Task: estimate the r2SCAN+rVV10 result for GeSb₄S₇ (P3̄m1).
Answer: bulk modulus 34.1 GPa

Task: estimate the r2SCAN+U result for NiNbO4 (P2/c).
Answer: b-axis hole effective mass 2.1 m₀, hole effective mass mh* at 8° to the [101̄] axis 2.3 m₀ and hole effective mass mh* at 2° to the [101] axis 3.2 m₀

Task: estimate the r2SCAN result for CoMg₂N₂ (C2/m).
Answer: elastic tensor component C11 163 GPa, elastic tensor component C12 77.4 GPa, elastic tensor component C13 33.5 GPa, elastic tensor component C22 263 GPa, elastic tensor component C23 88.2 GPa and elastic tensor component C33 214 GPa

Q: What does r2SCAN give for MgSr₈Ba₂ (P4/mmm)?
A: The dNN(Sr–Mg) is 3.61 Å, the dNN(Ba–Sr) is 4.17 Å and the Sr–Sr nearest-neighbor distance is 4.17 Å.

Q: What does r2SCAN give for Sn₃Rh₂Zr₃ (P6̄2m)?
A: The Sn-site Vzz is -10.5 ×10²¹ V/m² and the Sn-site field-gradient asymmetry parameter is 0.34.

Q: What does r2SCAN give for Al₉Au₄La₁₁ (Cmmm)?
A: The average Bader charge of La is 1.21 e, the average Bader charge of Au is -1.65 e and the average Bader charge of Al is -0.75 e.

Q: What does r2SCAN give for TiCuGe (Pnma) (remark: metallic, and in good metals electrons carry most of the heat)?
A: The Wiedemann–Franz electronic thermal conductivity at 300 K is 13 W/(m·K), the ratio of bulk to shear moduli (K/G) is 2.29, the longitudinal sound velocity is 5.75 km/s, the transverse sound velocity is 3.02 km/s, the vm is 3.38 km/s, the Debye temperature TD is 414 K and the minimum phonon thermal conductivity is 1.1 W/(m·K).

Q: What does r2SCAN give for SrCuTe₂O₆ (C2/c)?
A: The G-modulus is 22.5 GPa, the Young's modulus E is 58.5 GPa, the Poisson's ratio σ is 0.30, the calculated density is 5.04 g/cm3, the bulk modulus is 45.5 GPa and the Ranganathan–Ostoja-Starzewski anisotropy index is 1.5.

Task: estimate the r2SCAN + spin-orbit coupling result for MgS (P42/mnm).
Answer: magnitude of the valence-band spin splitting 0.00 meV, valence-band spin-splitting constant 0.00 eV Å, conduction band spin-splitting energy 0.00 meV and spin-splitting coefficient αCB 0.00 eV Å

Q: What does r2SCAN give for Sr2Cu2SeSF2 (P4mm)?
A: The average electron effective mass is 0.34 m₀.

Q: What does r2SCAN+rVV10 give for GaCa₂SrN (P4/mmm)?
A: The N-site Vzz is 0.60 ×10²¹ V/m², the N-site field-gradient asymmetry parameter is 0.68, the modulus of the nitrogen nuclear quadrupole coupling e²Qq/h is 0.296 MHz and the highest N NQR frequency is 0.272 MHz.

Q: What does r2SCAN give for Ag₄Mg₅La (P4/mmm)?
A: The interband part of Im ε(ω) at a photon energy of 3 eV is 4.6 and the interband part of Im ε(ω) at a photon energy of 5 eV is 2.9.